{"compound": "Cs4Sn2Br3Cl9", "space_group": "Cm", "method": "r²SCAN", "E_f [eV per atom]": -1.7}
{"compound": "MnAg2", "space_group": "Immm", "method": "r²SCAN", "E_f [eV per atom]": 0.0}